{"formula": "Ge4SeF6", "sg": "R3", "xc": "rev-vdW-DF2", "remark": "doubtful", "hole mass (harmonic mean over directions) [m_e]": 0.782}